Calculated properties

1. SiHMe3 adsorbed on bare GaAs(110), molecularly adsorbed at 0.74 per nm²: r2SCAN+rVV10 shortest bond from adsorbate H to surface Ga 1.92 Å, largest change in Si-H bond length on adsorption 0.056 Å, largest change in Si-C bond length on adsorption -0.011 Å